AlGaIn2As4 (Cm, no. 8), +4.5% shear strain between [100] and [010] by HSEsol (remark: doubtful: the step to a band edge, which was taken from another method's bands, may not hold here) => calculated band gap 0.6 eV